Simulation summary

Task: estimate the r2SCAN+D3(BJ)-ATM result for the Cu_Pt defect in Sr2CaPt6PdB2 [C2/m] (site fraction 1/18).
Answer: mean density of states in a window of roughly ±0.4 eV centred on E_F 0.244 states/eV per atom